crystal  space group  case  functional  remark  result
reaction Rh(EtCp)(cod)* → Rh(cyclo[CCH2CH2CHCHCH2CH2CH])(EtCp)* + H* on Rh(211) precovered with 11.2 H per nm²  -  1.78 nm² cell, cod: 1,5-cyclooctadiene  optB88-vdW//rev-vdW-DF2  the same calculation in rev-vdW-DF2 missed its lab check on clean surfaces' barriers; an adsorbate's ring lies on the surface, and has nearly left its metal; the barrier may be too high, as the path starts above the reactants' lowest state  activation barrier relative to the adsorbed reactant 0.93 eV
α-cristobalite SiO₂(101) surface with 4.9 single silanol groups per nm²  -  Sb atom (in C6H18Cl2GeSbSi2; bonded to Ge and 2 Si) of the adsorbed product of the step O-GeCl3* + Sb(SiMe3)3 → O-GeCl2(Sb(SiMe3)2)* + SiMe3Cl (earlier: GeCl4 binds at O-H and loses Cl as HCl), 0.61 nm⁻² coverage  PBEsol ΔSCF on r²SCAN+rVV10 geometries  its lab check passed, but had no case like this; its calibration, in a metal, may not carry over; the product may have lower forms; less sure, as electrons probably drifted into a level that the hole pulls down  Sb 3d5/2 BE (vs. E_vac of the adsorbate-free surface, one-point calibration to experiment) 533.95 eV
α-AlF3(01-12) at its sixfold site  -  ligand transfer F* + TiCl4 → Cl* + TiFCl3, which hands Cl to a top Al atom (originally bonded to 6 F; already with 2 Cl in place of as many F), 1.92 nm² cell  r²SCAN+rVV10  not checked against measurements  E_ads before reaction (negative = bound) -1.61 eV
titanium disilicide  No. 63  scandium diffusion by exchange with a vacancy, replacing titanium, paired with a titanium vacancy, with a < c < b  RPBE on r²SCAN geometries  not checked against measurements  impurity–vacancy binding energy (positive if attractive) 0.03 eV
surface reaction Hf(NH₃)Cl₂_ads → Hf(NH₃)Cl_ads + Cl_ads on HfN(100), Hf/N termination  -  -  RPBE//rev-vdW-DF2  -  activation barrier relative to the adsorbed reactant 0.90 eV
amorphous Nb2O5  -  reaction Nb-O + NH3 → Nb-NH2 + H-O of one molecule with one Nb-O bond, mean over 3 typical bonds  rev-vdW-DF2 on r²SCAN+rVV10 geometries  barely checked against measurements; a learned potential made the glass; probably about 0.2 eV too low, to judge by coupled cluster on molecules; the search is unsure in glasses with a metal; at some sites the attacked bond doesn't fully break  E(TS) − E(free molecule) − E(empty glass) 1.59 eV
aqueous-phase F⁻-induced B–O cleavage of the borosilicate glass model B(OH)₂–OSi(OH)₃  -  no additional explicit waters, 1 M etchant, associative pathway  r²SCAN-D4/SMD//B3LYP-D4  this method missed its lab check; with so few waters the barrier may be far off  effective activation Gibbs energy at 25 °C (maximum rise above the lowest preceding minimum, reactants included) 80.3 kJ mol⁻¹; log10 k (Eyring, per bond, k in s⁻¹, 25 °C, 1 M etchant) -1.3
ruthenium aluminide  No. 221  Ti_Al + O_i defect complex, CsCl prototype, 108-site supercell, pair distance 1.92 Å, no common host neighbour, O coordinated by 1 Al  DFT (r2SCAN)  -  relaxation volume change ΔV_rel on pairing 0.4 Å^3; largest displacement among the host lattice atoms 0.42 Å; Bader charge on Ti 1.48 e; minimum Ti-Ru distance 2.49 Å; Ti off-site displacement 0.29 Å; Bader charge on O -1.29 e
TaSi2  P6222  Cr migration by the vacancy mechanism, on Ta's site, paired with a vacancy of Ta  PBEsol on r²SCAN geometries  not checked against measurements; an upper bound; a lower path may be missing; activation energies built on it missed their lab check  E_m along [010] 5.99 eV; upper limit on the migration energy for diffusion in all three dimensions 5.99 eV; highest saddle-point energy for solute jumps, relative to the most stable solute–vacancy pair 5.99 eV
reactant complex of the gas-phase ligand exchange Ru(acac)2(CO)2 + Al(CH3)2Cl → Ru(acac)Cl(CO)2 + Al(acac)(CH3)2  -  singlet; acac: acetylacetonate  ωB97X-D3(BJ)  -  r(Al–O) for the bond made in the reaction 1.95 Å; Mayer bond order of the Al–O bond formed in the reaction 0.48
indium gallium zinc oxide  No. 160  substitutional platinum on the gallium site, ordered cell, charge-neutral, 1 unpaired e⁻, n_d = 1e20 cm⁻³, isotropic average  r²SCAN + T-matrix and Boltzmann transport  this method missed its lab check; leaves out scattering by the defect's spin or reorientation; the real, disordered material conducts heat much less well  lattice contribution to thermal conductivity at 300 K including boundary scattering with L_b = 20 nm 4.59 W/(m·K); lattice contribution to thermal conductivity at 300 K including boundary scattering with L_b = 100 nm 7.02 W/(m·K); lattice contribution to thermal conductivity at 300 K including boundary scattering with L_b = 1000 nm 10.7 W/(m·K)
Si–Si bond oxidation in SiH₂(SiH₃)-SiH₃ (Si cluster model) by aqueous HO₂⁻  -  1 mol L⁻¹ etchant, stepwise oxidation mechanism, no extra explicit waters  DLPNO-CCSD(T)/CBS//B3LYP-D4 plus ωB97M-V/SMD solvation  this method missed its lab check; with so few waters the barrier may be far off  effective activation Gibbs energy at 25 °C (maximum rise above the lowest preceding minimum, reactants included) 31.4 kJ mol⁻¹; log10 k (Eyring, per bond, k in s⁻¹, 25 °C, 1 M etchant) 7.3
amorphous Ga-Zn-O with Ga:Zn = 2:1  -  O atom (bonded to 2 Ga and 1 Zn; 2.92 Å from the defect) at an O vacancy with one H 3.5 Å away (charge -1; as H on metal; the missing O was bonded to 2 Ga and 1 Zn; the metals nearest to the vacant site are Ga at 1.3 Å, Ga at 1.8 Å, Zn at 2.1 Å, Ga at 3.2 Å and Ga at 3.5 Å)  LAK on r²SCAN geometries  such values missed their lab check; a learned potential made the glass; metals trap two of the electrons  ¹⁷O quadrupolar coupling constant C_Q 4.71 MHz
substitutional scandium impurity on a host site 2.3 Å below the stepped (321) face of molybdenum  -  -  RPBE on rescaled rev-vdW-DF2 geometries  the same calculation in rev-vdW-DF2 missed its lab check on pure metals  substitutional energy of Sc at the Mo site (μ_Sc and μ_Mo from the pure solids) 0.00 eV; energy of segregation from the corresponding site 4.0 Å deep to this site (negative if favorable) 0.02 eV
amorphous In-Ga-O with In:Ga = 1:2  -  O atom (bonded to 3 Ga; 3.65 Å from the defect) at interstitial H (charge -1; as a hydroxyl; nearest metals Ga at 2.5 Å, Ga at 2.6 Å, In at 2.7 Å, In at 3.2 Å and Ga at 3.2 Å)  DFT (r2SCAN)  not checked against measurements; a learned potential made the glass; metals trap two of the electrons, and in HSE06 such forms are almost never as stable as charge +1; without the cell's charged background, about 0.2 eV higher per unit of positive charge; with the core hole its sign may differ  O 1s XPS binding energy shift (initial-state approximation) referenced to the mean of all O sites in the defect-free film 0.21 eV; initial-state O 1s core-level shift (CLS) from the same atom's binding energy in the pristine structure -0.01 eV
gas-phase ion-pair formation e⁻ + YH(OiPr)2 → YH(OiPr)⁺ + OiPr⁻ + e⁻  -  -  r²SCAN-D4//ωB97X-D3(BJ)  not checked against measurements  thermodynamic threshold (T = 0 K) 8.71 eV
adsorbate-free Ta(110) surface  -  ordered monolayer of the alkyne C10H18 (R-C≡CH → RCC* + ½ H2, R = octyl), coverage 4.35 molecules nm⁻², 1 per surface cell  BEEF-vdW on rev-vdW-DF2 geometries  this kind of calculation missed its lab check; such changes were mostly too negative  Φ_coated − Φ_uncoated -0.91 eV
(11̄02)-oriented fluorinated α-Al₂O₃ with 8.2 terminal F per nm² and 8.2 bridging F per nm²  -  recoil ejection of O from the surface, oxygen at a depth of 2.41 Å from the slab's highest atom, attached through 4 O–Al bonds, recoiling perpendicularly outward, 0 K, 1.22 nm² cell  PBEsol on r²SCAN geometries  not checked against measurements  frozen-geometry removal energy E_rem of neutral O 10.47 eV
amorphous In-Zn-O with In:Zn = 1:1  -  O atom (of a hydroxyl; neighbours In at 2.26 Å (which has 5 O), In at 2.27 Å (6 O), In at 2.37 Å (6 O); H at 0.978 Å; 0.98 Å from the defect) at interstitial H (charge +1; as a hydroxyl; nearest metals In at 2.6 Å, In at 2.7 Å, In at 2.7 Å, In at 2.8 Å and In at 2.9 Å)  LAK with a full core hole on r²SCAN geometries  such values missed their lab check; a learned potential made the glass  O K-edge NEXAFS onset shift referenced to the same atom without the defect 2.38 eV; change in oxygen K-edge X-ray absorption centroid energy from that of the same atom without the defect 0.90 eV
amorphous In-Zn-O with In:Zn = 1:2  -  Zn atom (bonded to 3 O and 1 H; to 4 O without the defect; 1.88 Å from the defect) at interstitial H (charge -1; as H on metal; nearest metals Zn at 1.6 Å, Zn at 1.9 Å, In at 2.2 Å, Zn at 3.0 Å and In at 3.4 Å)  LAK on r²SCAN geometries  such values missed their lab check; a learned potential made the glass; usually not the lowest form at this charge  nuclear quadrupole coupling constant C_Q of ⁶⁷Zn 30.8 MHz
a free-standing (10-10) film of 6 cation layers cut from wurtzite (P63mc) ZnO  -  2×1 cell, bare, doped with 1 Mg for Zn per 34 Å² cell, dopants in the outermost cation layer  r²SCAN on r²SCAN+rVV10 geometries  the same calculation in r2SCAN+rVV10 missed its lab check  ΔE_seg from the slab center, negative if favorable 0.009 eV per Mg
α-gallium(III) nitride  -  interstitial molybdenum, charge +2, spin 1, about Cs symmetry, nucleus: Ga with 4 N at 1.83 to 2.06 Å and 1 Mo at 2.43 Å, 2.43 Å from the atom with the most spin, mean of 2 alike  r²SCAN on HSE06 geometries  -  ⁶⁹Ga quadrupole coupling constant -59.3 MHz; local spin population from Voronoi analysis 0.024 electrons
gaseous GeCl3(hfac)  -  name: trichloro(hexafluoroacetylacetonato)germane  ωB97M-V//ωB97X-D3(BJ)  not checked against measurements  vertical IP 10.65 eV; IE_ad 9.83 eV; vertical EA 1.46 eV; adiabatic electron affinity 2.81 eV; E(neutral) − E(anion) at the anion's equilibrium geometry 3.55 eV
H₃PO₄-mediated Cd–S bond scission in the CdS model cluster Cd(OH)(H₂O)₂-SH in water  -  microsolvated by 3 additional H2O, c(etchant) = 1 mol/L, direct path without an adduct  ωB97M-V/SMD//B3LYP-D4  this method missed its lab check; includes the metal's uptake of water; the metal may hold too few waters  electronic energy of the pre-reaction complex with respect to the separated reactants -138.9 kJ mol⁻¹; electronic energy of the transition state relative to the separated reactants (2 Cd-O bonds form and Cd-S breaks) -81.4 kJ/mol; electronic energy change from the isolated reactants to the product complex -82.7 kJ mol⁻¹
a single Y adatom on TiN(111), with a full layer of O in the places of the next N  -  -  RPBE  the same calculation in r2SCAN+rVV10 missed its lab check on barriers; an idealized termination  ΔE_hop, easy direction 0.810 eV
a shorted capacitor of wurtzite AlN (0001) between Ru(0001) electrodes  -  8 cation planes thick, hcp Ru strained to fit the film, abrupt single-domain model, with 1/3 H added for each outermost cation at its top interface, polarized away from the top interface, planes counted from the interface that the polarization points away from  r²SCAN+rVV10  not checked against measurements  polar cation–anion off-centring along the film normal in cation layer 7 0.59 Å; polar cation–anion off-centring along the film normal in cation layer 8 0.63 Å
reaction Cu(P(CH3)3)(acac)* → Cu(P(CH3)3)* + acac* on Al-terminated θ-CuAl2(001) precovered with 10.9 Al per nm²  -  1.83 nm² cell, acac: acetylacetonate  harmonic transition-state theory on r²SCAN+rVV10//rev-vdW-DF2  the same calculation in rev-vdW-DF2 missed its lab check on clean surfaces' barriers; the surface itself rearranges; the layer rearranges into a higher form than its reference, and a lower one may exist; the saddle has no imaginary mode on a rigid slab; an earlier saddle may be higher  log10 of the reverse rate coefficient in s⁻¹ per surface site at 300 °C, for unit coverages of the reacting species -2.0
C5H6(ad) → C5H5(ad) + H(ad) on the (100) facet of Ir  -  -  harmonic transition-state theory on r²SCAN+rVV10//rev-vdW-DF2  the same calculation in rev-vdW-DF2 missed its lab check on barriers  log10(k_f/s⁻¹) at 200 °C 11.8; log10(k_f/s⁻¹) at 300 °C 12.1; log10(k_f/s⁻¹) at 400 °C 12.4; log10 of the reverse rate coefficient in s⁻¹ per surface site at 300 °C, for unit coverages of the reacting species 2.9; log10 of the reactive sticking coefficient at 300 °C 0.0
cassiterite (stannic oxide)  -  substitutional indium on the tin site, total magnetic moment 2 μB for q = +1 and 1 μB for q = 0  hybrid DFT (HSE06)  -  configuration coordinate displacement ΔQ for the +1/0 transition 3.41 amu^½ Å; maximum displacement of any atom between the q = +1 and q = 0 geometries 0.17 Å
Fe_4 on Si(111):CH₃, one CH₃ per outermost Si atom  -  lowest-lying isomer found, unreacted with the support  r²SCAN+rVV10  this method missed its lab check; may include a change of the surface itself; an atom lies within the surface; the lowest form lies wholly beneath the top layer; the flat form isn't level  E_b = [n E_adatom/slab − E_cluster/slab − (n − 1) E_slab]/n 0.19 eV; energy to remove one atom from the cluster as an isolated adatom 0.32 eV; E_form per atom (vs. bulk metal) 1.48 eV; average energy per atom needed to remove all atoms of the cluster from the surface to vacuum as free atoms 3.40 eV; fragmentation energy into adsorbed clusters of 2 and 2 atoms 0.35 eV
fluorinated β-Ga₂O₃(010) (2.9 nm⁻² terminal F, 8.7 nm⁻² bridging F)  -  etch step *GaF2 + *O + HF(g) + H2O(g) → *GaF2-F + *O-H + H2O(g) (HF splitting its H-F bond over GaF2 and O, with H2O as the proton's relay), at a site with one Ga that starts bonded to F at 1.75, F at 1.99, O at 1.87, O at 1.87 and O at 2.05 Å, 1.37 nm² cell  HSE06-D3(BJ)//r²SCAN+rVV10  not checked against measurements; a barrierless path may exist; a higher saddle may lie on the way; the surface is metastable, as it has a lower form  activation energy E_a with respect to the adsorbed reactant state 1.36 eV; ΔE‡ measured from the separated reactants -1.06 eV; overall E_a (max. rise from any state to a later one, incl. desorption) 2.04 eV
adsorbate-free Ru(0001) surface  -  ordered monolayer of the thiol C18H38S (R-SH → RS* + ½ H2, R = octadecyl), coverage 4.54 molecules nm⁻², 2 per surface cell  BEEF-vdW on rev-vdW-DF2 geometries  this kind of calculation missed its lab check; such changes were mostly too negative  Φ_coated − Φ_uncoated -1.76 eV